DFT results

Mo3Ge2Si4 (space group Immm), H interstitial defect (H_i) by DFT-r2SCAN → E_b of one added H atom -1.15 eV, V(host + one H atom) − V(host) 3.3 Å³, H-induced change in net cell magnetic moment (one atom added) 0.00 Bohr magnetons
Nb2Pt3S8 (space group Pbam) by r²SCAN+rVV10 → crystallographic density D_x 6.61 g cm⁻³, E_hull (compound itself excluded from the hull) -24 meV per atom, cohesive energy 5.18 eV/atom
Ni3Cr4O9 (space group C2/c), (10-1) face by DFT-r2SCAN → surface energy 1.67 J/m^2
BaCu6Si2 (space group Cmcm), (021) surface by DFT-r2SCAN → work function Φ 3.25 eV
MnHf29N40 (space group Cm), neutral N vacancy, N-rich by DFT-r2SCAN → ΔE_f 1.61 eV
CsV6Sn2Sb4 (space group C2/m) by r²SCAN+rVV10 → magnetic moment 0.00 μB per atom
Ba3Tb2O6 (space group P42/mnm) by DFT-r2SCAN (remark: 4f moments left out) → magnetic moment 0.00 μB per atom
RbCrTiO4 (space group P21/m) by DFT-r2SCAN → magnetic moment 0.00 μB per atom
Cs6ZnAs2Te (space group R-3m), (0001) face by r²SCAN+rVV10 → ionisation energy I at the semilocal level 2.20 eV, electron affinity at the semilocal level 1.05 eV
AsO (space group P3m1) by DFT-r2SCAN → bulk modulus 4 GPa
ilmenite-type TiSnO3 (space group R-3) by HSE06+D3 → ΔE_f -2.41 eV/atom
Bi7As9O24 (space group P1), Ge on As's site by the study of a defect (r²SCAN+rVV10, against HSE06's band edges) → dopant formation energy ΔE_f at E_F = E_VBM + E_g/2 1.76 eV
PbMg(BO3)2 (space group R-3) by DFT-r2SCAN → crystallographic density D_x 5.71 g cm⁻³, E_hull (compound itself excluded from the hull) -18 meV per atom, cohesive energy 5.64 eV/atom
Ra2PO2N2H (space group Pnma) by r²SCAN+D4 → shear modulus of elasticity 40 GPa, modulus of elasticity in tension 101 GPa
AlNbN2 (space group P63mc) by DFT-r2SCAN → average volume per atom 10.7 Å^3/atom
Na2Mg7Sn2As8 (space group P-4m2) by r²SCAN+rVV10 → crystallographic density D_x 3.71 g cm⁻³, E_hull (compound itself excluded from the hull) 29 meV per atom, cohesive energy 3.04 eV/atom
HfVGe (space group I4/mmm) by DFT-r2SCAN → average volume per atom 16.6 Å^3/atom
lithium nitrate (LiNO3) (space group R-3c) by DFT-r2SCAN → shear modulus of elasticity 31 GPa, modulus of elasticity in tension 76 GPa
LiMg4S4Cl (space group I4/mmm) by r²SCAN+rVV10 → effective static dielectric constant seen by a point charge 13.2
LaOSe (space group I4/mmm) by DFT-HSE06 → calculated minimum direct band gap 2.12 eV, calculated band gap in the presence of spin-orbit coupling 1.95 eV, crystallographic density D_x 5.82 g cm⁻³, E_hull (compound itself excluded from the hull) 39 meV per atom
TaNbO4 (space group C2/m) by DFT-r2SCAN → ΔE_f -2.82 eV/atom
LiFeIr2 (space group Fm-3m) by DFT-r2SCAN → average volume per atom 12.6 Å^3/atom
K3Au4Te4 (space group P63/mmc) by DFT-r2SCAN → shear modulus of elasticity 12 GPa, modulus of elasticity in tension 32 GPa
BiHgO2Cl (space group P21/m), (101) surface by r²SCAN+D4 → surface energy 0.42 J/m^2
InAlO3 (space group Pna21) by a search for surface states (r²SCAN) (remark: may differ on a face or cut of like energy; a learned potential puts a cut that couldn't be used 0.26 J/m² lower) → calculated in-gap extent of unoccupied surface states below the bulk CBM 0.58 eV, calculated extension of filled surface states into the gap from the valence band edge 0.64 eV, calculated portion of the bandgap spanned by surface states 1.22 eV
CsTbBr4 (space group P-1), (010) face, against: Si by band alignment (HSE06, as a correction to r²SCAN+rVV10) (remark: about 0.7 eV less on a face of like energy; 4f levels left out) → CBO vs Si (HSE06, most stable facet) 1.95 eV
InGaAs2 (space group P-42c) by r²SCAN+rVV10 → crystallographic density D_x 5.52 g cm⁻³, E_hull (compound itself excluded from the hull) 16 meV per atom, cohesive energy 3.33 eV/atom
Al6Zr20N15 (space group Amm2), neutral Al vacancy, Al-rich by DFT-PBEsol → ΔE_f 0.35 eV
LiAl7As6Se2 (space group Pmc21) by r²SCAN+rVV10 → bulk modulus 64 GPa
Mg8Co3Mn3O16 (space group C2/m) by r²SCAN+U → average volume per atom 10.0 Å^3/atom
Zr15WO9N16 (space group R3), neutral N monovacancy (V_N), under nitrogen-rich conditions by DFT-r2SCAN → ΔE_f 1.49 eV
BiFeCl4 (space group Pban) by DFT-r2SCAN → shear modulus of elasticity 3 GPa, modulus of elasticity in tension 7 GPa